crystal & space group & case & lab value & theory & theoretical bandgap energy [eV] \\
\hline
rhombohedral HgCsN3O6 & #146 & - & - & BEEF-vdW & 0.93 \\
orthorhombic K2S3 (potassium trisulfide) & #36 & +2.4% [100] uniaxial strain & - & GW (G0W0@r2SCAN) & 3.22 \\
orthorhombic Pb5In7 & #25 & under biaxial strain of +2.25% in the (001) plane, other dimensions fixed & - & DFT-HSE06 & 0.00 \\
orthorhombic TaLu2YO7 & #63 & - & - & DFT-HSE06 & 4.94 \\
orthorhombic Rh3Co2Ru3 & #25 & +3% [010]/[001] shear strain & - & PBEsol+DMFT & 0.00 \\
Nb3Cr2Mo3 & Immm & on the lattice of Nb3W2Mo3 & - & DFT-HSE06 & 0.00 \\
trigonal FeNaO6I & #149 & at p = 5 GPa & - & PBEsol+U & 0.00 \\
orthorhombic TiSe (titanium monoselenide) & #62 & -1.6% [001] uniaxial strain & - & PBEsol+DMFT & 0.00 \\
monoclinic CF4 (carbon tetrafluoride) & #15 & at p = 8 GPa & - & DFT (LDA) & 10.43 \\
rhombohedral Cd3Mg2Se3Te2 & #160 & under biaxial strain of -4.5% in the (10-10) plane, other dimensions fixed & - & DFT-HSE06 & 1.22 \\
tetragonal CaK2Cl4 & #139 & lattice parameters set to K2CaBr4 values & - & DD-PBE0 & 7.90 \\
trirutile zinc tantalate & - & - & ZnTa2O6 (Pbcn): band gap = 4.36 eV & DFT-PBEsol & 2.80 \\